1. In-Ga-Zn oxide (amorphous, 2:1:3 metal atomic ratio), In atom (neighbours O at 2.13, 2.14, 2.21 and 2.23 Å; nearest metal Zn at 3.04 Å; 2.05 Å from the defect) with the most spin in its sphere at an O vacancy (charge +1; the missing O was bonded to 2 In and 2 Zn; nearest metals Zn at 2.0 Å, In at 2.0 Å, In at 2.4 Å, Zn at 2.8 Å and In at 3.4 Å): HSE06 on r2SCAN geometries (remark: not checked against measurements; a learned potential made the glass; it may ionize in a larger cell; this method's Ga and In couplings were 30 to 70% too small in two measured radicals; the isotropic part lacks core polarization; this form is never the stable one in HSE06) A_iso(¹¹⁵In) 4531 MHz, ¹¹⁵In A-tensor principal value (smallest by absolute value) 4458 MHz, principal hyperfine parameter Aii of ¹¹⁵In (second largest in magnitude) 4461 MHz, A_max(¹¹⁵In) (hyperfine principal value of largest magnitude) 4673 MHz
2. In-Ga-Zn oxide (amorphous, 2:3:1 metal atomic ratio), In atom (neighbours O at 2.16, 2.17, 2.20, 2.24, 2.37 and 2.46 Å; nearest metal In at 3.08 Å; 5.22 Å from the defect) at an O vacancy (charge +1; the missing O was bonded to 2 In and 2 Ga; nearest metals Ga at 1.9 Å, In at 2.0 Å, In at 2.6 Å, Ga at 2.7 Å and Zn at 3.0 Å): HSE06 on r2SCAN geometries (remark: not checked against measurements; a learned potential made the glass; this method's Ga and In couplings were 30 to 70% too small in two measured radicals; the isotropic part lacks core polarization; this form is never the stable one in HSE06) A_iso(¹¹⁵In) 31.4 MHz, ¹¹⁵In A-tensor principal value (smallest by absolute value) 30.6 MHz, principal hyperfine parameter Aii of ¹¹⁵In (second largest in magnitude) 30.7 MHz, A_max(¹¹⁵In) (hyperfine principal value of largest magnitude) 32.9 MHz
3. underdense amorphous InGaZnO4 of density 5.24 g/cm³, In atom (neighbours O at 2.14, 2.15, 2.18, 2.33 and 2.54 Å; nearest metal Zn at 2.99 Å; 2.01 Å from the defect) with the most spin in its sphere at an O vacancy (charge +1; the missing O was bonded to 2 In and 1 Zn; nearest metals In at 2.0 Å, In at 2.0 Å, Zn at 2.2 Å, Zn at 3.1 Å and Ga at 3.1 Å): DFT-r2SCAN (remark: not checked against measurements; a learned potential made the glass; this method's Ga and In couplings were 30 to 70% too small in two measured radicals; the isotropic part lacks core polarization; this form is never the stable one in HSE06) A_iso(¹¹⁵In) 3188 MHz, ¹¹⁵In A-tensor principal value (smallest by absolute value) 3127 MHz, principal hyperfine parameter Aii of ¹¹⁵In (second largest in magnitude) 3128 MHz, A_max(¹¹⁵In) (hyperfine principal value of largest magnitude) 3310 MHz
4. In-Ga-Zn oxide (amorphous, 3:1:1 metal atomic ratio), In atom (neighbours O at 2.04, 2.21, 2.21, 2.23 and 2.29 Å; H at 1.90 Å; nearest metal In at 3.02 Å; 1.9 Å from the defect) at an O vacancy holding one H (charge 0; as H on metal; the missing O was bonded to 3 In; nearest metals In at 1.9 Å, In at 2.1 Å, In at 2.5 Å, Zn at 2.6 Å and In at 3.6 Å): HSE06 on r2SCAN geometries (remark: not checked against measurements; a learned potential made the glass; this method's Ga and In couplings were 30 to 70% too small in two measured radicals; the isotropic part lacks core polarization; this form is never the stable one in HSE06) A_iso(¹¹⁵In) 156 MHz, ¹¹⁵In A-tensor principal value (smallest by absolute value) 145 MHz, principal hyperfine parameter Aii of ¹¹⁵In (second largest in magnitude) 146 MHz, A_max(¹¹⁵In) (hyperfine principal value of largest magnitude) 178 MHz
5. amorphous In-Ga-O with In:Ga = 1:5, In atom (neighbours O at 2.07, 2.10, 2.14 and 2.18 Å; nearest metal Ga at 2.90 Å; 3.94 Å from the defect) with the most spin in its sphere at an O vacancy holding one H (charge 0; as H on metal; the missing O was bonded to 1 In and 2 Ga; nearest metals Ga at 1.8 Å, In at 2.1 Å, Ga at 2.7 Å, Ga at 3.5 Å and Ga at 3.6 Å): DFT-r2SCAN (remark: not checked against measurements; a learned potential made the glass; it may ionize in a larger cell; this method's Ga and In couplings were 30 to 70% too small in two measured radicals; the isotropic part lacks core polarization; this form is never the stable one in HSE06) A_iso(¹¹⁵In) 4897 MHz, ¹¹⁵In A-tensor principal value (smallest by absolute value) 4847 MHz, principal hyperfine parameter Aii of ¹¹⁵In (second largest in magnitude) 4853 MHz, A_max(¹¹⁵In) (hyperfine principal value of largest magnitude) 4991 MHz
6. amorphous In-Ga-O with In:Ga = 1:2, In atom (neighbours O at 2.05, 2.05, 2.07 and 2.16 Å; nearest metal Ga at 3.15 Å; 2.72 Å from the defect) at an O vacancy (charge +1; the missing O was bonded to 2 In and 1 Ga; nearest metals Ga at 1.9 Å, In at 2.7 Å, Ga at 3.0 Å, Ga at 3.2 Å and In at 3.2 Å): LAK on r2SCAN geometries (remark: not checked against measurements; a learned potential made the glass; it may ionize in a larger cell; the isotropic part lacks core polarization; this form is never the stable one in HSE06) A_iso(¹¹⁵In) 38.4 MHz, ¹¹⁵In A-tensor principal value (smallest by absolute value) 37.5 MHz, principal hyperfine parameter Aii of ¹¹⁵In (second largest in magnitude) 37.9 MHz, A_max(¹¹⁵In) (hyperfine principal value of largest magnitude) 39.9 MHz
7. amorphous In-Ga-Zn oxide (In:Ga:Zn = 3:2:1), In atom (neighbours O at 2.05, 2.13, 2.13, 2.19 and 2.22 Å; nearest metal In at 3.06 Å; 4.76 Å from the defect) at an O vacancy (charge +1; the missing O was bonded to 1 In and 2 Ga; nearest metals In at 2.1 Å, Ga at 2.2 Å, Ga at 2.4 Å, Ga at 3.2 Å and In at 3.8 Å): LAK on r2SCAN geometries (remark: not checked against measurements; a learned potential made the glass; the isotropic part lacks core polarization; this form is never the stable one in HSE06) A_iso(¹¹⁵In) 43.1 MHz, ¹¹⁵In A-tensor principal value (smallest by absolute value) 41.4 MHz, principal hyperfine parameter Aii of ¹¹⁵In (second largest in magnitude) 41.6 MHz, A_max(¹¹⁵In) (hyperfine principal value of largest magnitude) 46.4 MHz
8. amorphous In-Zn-O with In:Zn = 1:3, In atom (neighbours O at 2.05, 2.07, 2.12, 2.28 and 2.29 Å; nearest metal Zn at 3.07 Å; 4.7 Å from the defect) at an O vacancy (charge +1; the missing O was bonded to 4 Zn; nearest metals Zn at 1.7 Å, Zn at 2.0 Å, Zn at 2.4 Å, Zn at 2.5 Å and Zn at 3.4 Å): HSE06 on r2SCAN geometries (remark: not checked against measurements; a learned potential made the glass; this method's Ga and In couplings were 30 to 70% too small in two measured radicals; the isotropic part lacks core polarization; this form is never the stable one in HSE06) A_iso(¹¹⁵In) 136 MHz, ¹¹⁵In A-tensor principal value (smallest by absolute value) 131 MHz, principal hyperfine parameter Aii of ¹¹⁵In (second largest in magnitude) 132 MHz, A_max(¹¹⁵In) (hyperfine principal value of largest magnitude) 145 MHz
9. In-Ga-Zn oxide (amorphous, 1:1:2 metal atomic ratio), In atom (neighbours O at 2.09, 2.16, 2.19, 2.25, 2.27 and 2.29 Å; nearest metal Zn at 3.01 Å; 4.41 Å from the defect) at an O vacancy (charge +1; the missing O was bonded to 1 Ga and 3 Zn; nearest metals Ga at 1.8 Å, Zn at 2.1 Å, Zn at 2.2 Å, Zn at 2.2 Å and In at 2.9 Å): HSE06 on r2SCAN geometries (remark: not checked against measurements; a learned potential made the glass; it may ionize in a larger cell; this method's Ga and In couplings were 30 to 70% too small in two measured radicals; the isotropic part lacks core polarization; this form is never the stable one in HSE06) A_iso(¹¹⁵In) 80.9 MHz, ¹¹⁵In A-tensor principal value (smallest by absolute value) 79.5 MHz, principal hyperfine parameter Aii of ¹¹⁵In (second largest in magnitude) 79.8 MHz, A_max(¹¹⁵In) (hyperfine principal value of largest magnitude) 83.3 MHz
10. amorphous In-Ga oxide (In:Ga = 1:1), In atom (neighbours O at 2.09, 2.11, 2.16, 2.18 and 2.28 Å; H at 2.44 Å; nearest metal Ga at 3.14 Å; 2.11 Å from the defect) at an O vacancy holding two H (charge +1; as H2; the missing O was bonded to 1 In and 2 Ga; nearest metals Ga at 1.8 Å, In at 2.1 Å, Ga at 3.0 Å, Ga at 3.0 Å and Ga at 3.2 Å): DFT-r2SCAN (remark: not checked against measurements; a learned potential made the glass; it may ionize in a larger cell; this method's Ga and In couplings were 30 to 70% too small in two measured radicals; the isotropic part lacks core polarization; this form is never the stable one in HSE06) A_iso(¹¹⁵In) 1169 MHz, ¹¹⁵In A-tensor principal value (smallest by absolute value) 1128 MHz, principal hyperfine parameter Aii of ¹¹⁵In (second largest in magnitude) 1133 MHz, A_max(¹¹⁵In) (hyperfine principal value of largest magnitude) 1245 MHz
11. In-Ga-Zn oxide (amorphous, 3:1:2 metal atomic ratio), In atom (neighbours O at 2.08, 2.11, 2.13, 2.20 and 2.34 Å; H at 2.01 Å; nearest metal Zn at 3.12 Å; 2.01 Å from the defect) at an O vacancy holding two H (charge +1; as two H on metals; the missing O was bonded to 2 In, 1 Ga and 1 Zn; nearest metals In at 2.1 Å, In at 2.1 Å, Ga at 2.3 Å, Zn at 2.8 Å and Ga at 3.3 Å): HSE06 on r2SCAN geometries (remark: a learned potential made the glass; this method's Ga and In couplings were 30 to 70% too small in two measured radicals; the isotropic part lacks core polarization; this form is never the stable one in HSE06) A_iso(¹¹⁵In) -48.0 MHz, ¹¹⁵In A-tensor principal value (smallest by absolute value) -46.0 MHz, principal hyperfine parameter Aii of ¹¹⁵In (second largest in magnitude) -48.1 MHz, A_max(¹¹⁵In) (hyperfine principal value of largest magnitude) -49.9 MHz
12. amorphous In-Ga-Zn oxide (In:Ga:Zn = 1:4:1), In atom (neighbours O at 2.06, 2.14, 2.24, 2.24 and 2.63 Å; nearest metal Ga at 3.01 Å; 1.98 Å from the defect) with the most spin in its sphere at an O vacancy (charge +1; the missing O was bonded to 1 In, 1 Ga and 1 Zn; nearest metals Ga at 1.7 Å, In at 2.0 Å, Zn at 2.5 Å, Ga at 3.2 Å and Ga at 3.5 Å): HSE06 on r2SCAN geometries (remark: not checked against measurements; a learned potential made the glass; this method's Ga and In couplings were 30 to 70% too small in two measured radicals; the isotropic part lacks core polarization; this form is never the stable one in HSE06) A_iso(¹¹⁵In) 2025 MHz, ¹¹⁵In A-tensor principal value (smallest by absolute value) 1946 MHz, principal hyperfine parameter Aii of ¹¹⁵In (second largest in magnitude) 1948 MHz, A_max(¹¹⁵In) (hyperfine principal value of largest magnitude) 2182 MHz
13. amorphous In-Zn oxide (In:Zn = 2:1), In atom (neighbours O at 2.12, 2.14, 2.14, 2.14 and 2.18 Å; nearest metal Zn at 3.18 Å; 4.81 Å from the defect) at an O vacancy holding one H (charge 0; as H on metal; the missing O was bonded to 2 In and 1 Zn; nearest metals In at 2.0 Å, In at 2.0 Å, Zn at 3.0 Å, Zn at 3.3 Å and In at 3.7 Å): DFT-r2SCAN (remark: not checked against measurements; a learned potential made the glass; it may ionize in a larger cell; this method's Ga and In couplings were 30 to 70% too small in two measured radicals; the isotropic part lacks core polarization; this form is never the stable one in HSE06) A_iso(¹¹⁵In) 67.1 MHz, ¹¹⁵In A-tensor principal value (smallest by absolute value) 66.4 MHz, principal hyperfine parameter Aii of ¹¹⁵In (second largest in magnitude) 66.7 MHz, A_max(¹¹⁵In) (hyperfine principal value of largest magnitude) 68.2 MHz
14. In-Ga-Zn oxide (amorphous, 1:2:1 metal atomic ratio), In atom (neighbours O at 2.10, 2.16, 2.16, 2.16, 2.27 and 2.28 Å; nearest metal Ga at 3.26 Å; 5.2 Å from the defect) at an O vacancy (charge +1; the missing O was bonded to 1 In and 2 Ga; nearest metals Ga at 1.7 Å, In at 2.0 Å, Ga at 2.4 Å, Zn at 2.7 Å and Ga at 3.6 Å): HSE06 on r2SCAN geometries (remark: not checked against measurements; a learned potential made the glass; this method's Ga and In couplings were 30 to 70% too small in two measured radicals; the isotropic part lacks core polarization; this form is never the stable one in HSE06) A_iso(¹¹⁵In) 41.5 MHz, ¹¹⁵In A-tensor principal value (smallest by absolute value) 38.9 MHz, principal hyperfine parameter Aii of ¹¹⁵In (second largest in magnitude) 39.2 MHz, A_max(¹¹⁵In) (hyperfine principal value of largest magnitude) 46.3 MHz
15. am-In2O3, In atom (neighbours O at 2.04, 2.14 and 2.17 Å; nearest metal In at 3.27 Å; 1.9 Å from the defect) with the most spin in its sphere at an O vacancy (charge +1; the missing O was bonded to 4 In; nearest metals In at 1.9 Å, In at 2.2 Å, In at 2.2 Å, In at 2.7 Å and In at 4.0 Å): HSE06 on r2SCAN geometries (remark: not checked against measurements; a learned potential made the glass; it may ionize in a larger cell; this method's Ga and In couplings were 30 to 70% too small in two measured radicals; the isotropic part lacks core polarization; this form is never the stable one in HSE06) A_iso(¹¹⁵In) 3754 MHz, ¹¹⁵In A-tensor principal value (smallest by absolute value) 3665 MHz, principal hyperfine parameter Aii of ¹¹⁵In (second largest in magnitude) 3669 MHz, A_max(¹¹⁵In) (hyperfine principal value of largest magnitude) 3928 MHz
16. In-Ga-Zn oxide (amorphous, 2:1:2 metal atomic ratio), In atom (neighbours O at 2.09, 2.14, 2.17, 2.18, 2.29 and 2.29 Å; nearest metal Ga at 3.10 Å; 4.94 Å from the defect) at an O vacancy (charge +1; the missing O was bonded to 1 In, 1 Ga and 1 Zn; nearest metals Ga at 1.9 Å, Zn at 2.1 Å, Zn at 2.6 Å, In at 3.0 Å and Ga at 3.7 Å): HSE06 on r2SCAN geometries (remark: not checked against measurements; a learned potential made the glass; this method's Ga and In couplings were 30 to 70% too small in two measured radicals; the isotropic part lacks core polarization; this form is never the stable one in HSE06) A_iso(¹¹⁵In) 68.6 MHz, ¹¹⁵In A-tensor principal value (smallest by absolute value) 65.5 MHz, principal hyperfine parameter Aii of ¹¹⁵In (second largest in magnitude) 65.8 MHz, A_max(¹¹⁵In) (hyperfine principal value of largest magnitude) 74.6 MHz